We ran DFT-r2SCAN on hexagonal YbIn<sub>2</sub> in P6<sub>3</sub>/mmc, No. 194 and found that its average net Bader charge per Yb atom is 1.27 e and its average net Bader charge per In atom is -0.64 e. We ran DFT-r2SCAN on tetragonal ordered HfVGe<sub>0.5</sub>Si<sub>0.5</sub> in P4mm, No. 99 and found that its average net Bader charge per Hf atom is 1.31 e, its average net Bader charge per V atom is 0.56 e, its average net Bader charge per Ge atom is -1.84 e and its average net Bader charge per Si atom is -1.90 e. When tetragonal Sr<sub>2</sub>Rh<sub>3</sub>ZnSb<sub>4</sub> in P-4m2, No. 115 is calculated with DFT-r2SCAN, the average net Bader charge per Sr atom is 1.41 e, the average net Bader charge per Rh atom is -0.83 e, the average net Bader charge per Zn atom is 0.21 e and the average net Bader charge per Sb atom is -0.14 e. When orthorhombic Fe<sub>2</sub>Ni<sub>5</sub>Ga in Fmmm, No. 69 is calculated with DFT-r2SCAN, the average net Bader charge per Fe atom is 0.40 e, the average net Bader charge per Ni atom is -0.23 e and the average net Bader charge per Ga atom is 0.33 e. When orthorhombic Ba<sub>2</sub>GaSn<sub>3</sub> in Pmm2, No. 25 is calculated with DFT-r2SCAN, the average net Bader charge per Ba atom is 1.24 e, the average net Bader charge per Ga atom is -0.44 e and the average net Bader charge per Sn atom is -0.68 e. We ran r²SCAN+rVV10 on triclinic (NH<sub>4</sub>)<sub>2</sub>Mo<sub>4</sub>O<sub>13</sub> and found that its average net Bader charge per N atom is -1.16 e, its average net Bader charge per H atom is 0.51 e, its average net Bader charge per Mo atom is 2.77 e and its average net Bader charge per O atom is -0.99 e. When trigonal HfTeSe in P3m1, No. 156 is calculated with r²SCAN+rVV10, the average net Bader charge per Hf atom is 1.94 e, the average net Bader charge per Te atom is -0.87 e and the average net Bader charge per Se atom is -1.08 e. When rhombohedral CoFe<sub>2</sub>(PO<sub>4</sub>)<sub>3</sub> in R-3c, No. 167 is calculated with r²SCAN+U, the average net Bader charge per Co atom is 1.81 e, the average net Bader charge per Fe atom is 2.05 e, the average net Bader charge per P atom is 3.90 e and the average net Bader charge per O atom is -1.47 e. We ran r²SCAN+rVV10 on monoclinic C<sub>6</sub>H<sub>4</sub>PbS<sub>2</sub> in P2<sub>1</sub>/c, No. 14 and found that its average net Bader charge per Pb atom is 1.09 e, its average net Bader charge per C atom is -0.07 e, its average net Bader charge per H atom is 0.06 e and its average net Bader charge per S atom is -0.46 e. We ran DFT-r2SCAN on monoclinic Mg<sub>8</sub>PtGe<sub>2</sub> in C2/m, No. 12 and found that its average net Bader charge per Mg atom is 1.45 e, its average net Bader charge per Pt atom is -5.07 e and its average net Bader charge per Ge atom is -3.26 e. We ran DFT-r2SCAN on Cu2GeSeS2 in Imm2 and found that its average net Bader charge per Cu atom is 0.52 e, its average net Bader charge per Ge atom is 1.14 e, its average net Bader charge per Se atom is -0.57 e and its average net Bader charge per S atom is -0.81 e. When tetragonal Nb<sub>5</sub>Cr<sub>4</sub>Mn in P4/mmm, No. 123 is calculated with DFT-r2SCAN, the average net Bader charge per Nb atom is 0.42 e, the average net Bader charge per Cr atom is -0.34 e and the average net Bader charge per Mn atom is -0.73 e. When Pa2RhTl3Se6 in #12 is calculated with r²SCAN+rVV10, the average net Bader charge per Tl atom is 0.50 e, the average net Bader charge per Rh atom is -0.19 e, the average net Bader charge per Pa atom is 2.03 e and the average net Bader charge per Se atom is -0.89 e. We ran DFT-r2SCAN on YAu2Al2 in P4/nmm and found that its average net Bader charge per Y atom is 1.77 e, its average net Bader charge per Au atom is -2.58 e and its average net Bader charge per Al atom is 1.69 e. We ran DFT-r2SCAN on Pb2Ti4O9F2 in C2/m and found that its average net Bader charge per Pb atom is 1.54 e, its average net Bader charge per Ti atom is 2.34 e, its average net Bader charge per O atom is -1.20 e and its average net Bader charge per F atom is -0.81 e. When orthorhombic Ni<sub>5</sub>Pt<sub>6</sub>Ge in Immm, No. 71 is calculated with DFT-r2SCAN, the average net Bader charge per Ni atom is 0.43 e, the average net Bader charge per Pt atom is -0.48 e and the average net Bader charge per Ge atom is 0.73 e. We ran r²SCAN+rVV10 on hexagonal Cs<sub>6</sub>ZnS<sub>4</sub> in P6<sub>3</sub>mc, No. 186 and found that its average net Bader charge per Cs atom is 0.75 e, its average net Bader charge per Zn atom is 0.88 e and its average net Bader charge per S atom is -1.35 e. When orthorhombic FeRh<sub>2</sub>Al<sub>8</sub> in Immm, No. 71 is calculated with DFT-r2SCAN, the average net Bader charge per Fe atom is -1.76 e, the average net Bader charge per Rh atom is -4.34 e and the average net Bader charge per Al atom is 1.30 e. When monoclinic Ta<sub>2</sub>Se<sub>3</sub> in C2/m, No. 12 is calculated with DFT-r2SCAN, the average net Bader charge per Ta atom is 1.37 e and the average net Bader charge per Se atom is -0.92 e. We ran DFT-r2SCAN on Pt2Mo-type VNi2 in Immm and found that its average net Bader charge per V atom is 0.99 e and its average net Bader charge per Ni atom is -0.49 e. When Pd2CuZn5 in I4/mmm is calculated with DFT-r2SCAN, the average net Bader charge per Pd atom is -0.55 e, the average net Bader charge per Cu atom is -0.16 e and the average net Bader charge per Zn atom is 0.25 e. When GdLiFr2At6 in #225 is calculated with r²SCAN+rVV10, the average net Bader charge per Fr atom is 0.83 e, the average net Bader charge per Li atom is 0.90 e, the average net Bader charge per Gd atom is 1.78 e and the average net Bader charge per At atom is -0.73 e. We ran r²SCAN+rVV10 on triclinic C<sub>4</sub>H<sub>8</sub>Cl<sub>2</sub>N<sub>8</sub>Zn in P-1, No. 2 and found that its average net Bader charge per Zn atom is 1.28 e, its average net Bader charge per C atom is 1.82 e, its average net Bader charge per N atom is -1.38 e, its average net Bader charge per H atom is 0.48 e and its average net Bader charge per Cl atom is -0.70 e. We ran DFT-r2SCAN on monoclinic BaTa<sub>2</sub>O<sub>6</sub> (barium metatantalate) in C2/m, No. 12 and found that its average net Bader charge per Ba atom is 1.68 e, its average net Bader charge per Ta atom is 2.96 e and its average net Bader charge per O atom is -1.27 e.